DFT results

| crystal | symmetry | case | functional | remark | result |
|---|---|---|---|---|---|
| NbMo₃S₇Se | P3m1 | - | GFN1-xTB (tight binding) | doubtful: it relaxed to a cell whose proportions differ from the given one's by over 8% | electronic density of states near the Fermi level (within about 0.4 eV) 0.281 states/eV per atom; G_VRH 20.74 GPa; VRH-averaged elastic modulus E 55.01 GPa; elastic stiffness coefficient c11 139.6 GPa; elastic stiffness coefficient c12 38.72 GPa; elastic stiffness coefficient c13 11.88 GPa |
| TiTa2NbO8 | Immm | +2% uniaxial strain along [100] | DFT (PBEsol) | - | electronic density of states near the Fermi level (within about 0.4 eV) 0.569 states/eV per atom; E(ε) − E(0) 2.806 meV per atom; uniaxial stress (tension positive) 3.977 GPa |
| MnFe2Pt4Co5 | Pmmm | - | DFT (PBEsol) | - | electronic density of states near the Fermi level (within about 0.4 eV) 1.198 states/eV per atom; spin polarization near E_F -16.84 %; largest local magnetic moment (spin contribution) 3.012 μB |
| Pt₂CoCu₉ | P4/mmm | - | DFT (PBEsol) | - | electronic density of states near the Fermi level (within about 0.4 eV) 0.633 states/eV per atom; spin polarization near E_F -40.97 %; largest local magnetic moment (spin contribution) 1.445 μB |
| Mo₂VReS₈ | Pmm2 | -2.4% biaxial strain in the (010) plane | r2SCAN+D3(BJ) | - | electronic density of states near the Fermi level (within about 0.4 eV) 0.395 states/eV per atom; E(ε) − E(0) 15.44 meV per atom; average of the two in-plane principal stresses (tension taken as positive) -6.007 GPa |
| NbW₃S₇Se | Pm | -2% biaxial strain in the (001) plane | GFN1-xTB (tight binding) | doubtful: the average over energy may be far from the value at the Fermi level itself, and can even change the other way | electronic density of states near the Fermi level (within about 0.4 eV) 0.322 states/eV per atom |
| SnHf6Ge7 | C2/m | - | vdW-DF-C09 | - | electronic density of states near the Fermi level (within about 0.4 eV) 0.553 states/eV per atom |
| Ti3P-type Nb₃Si | - | - | rev-vdW-DF2 | - | electronic density of states near the Fermi level (within about 0.4 eV) 0.715 states/eV per atom |